Simulation summary

r2SCAN run on LaSn3 in No. 194 finished: real part of the dielectric function at 633 nm = -12, imaginary part of the relative permittivity at 633 nm = 24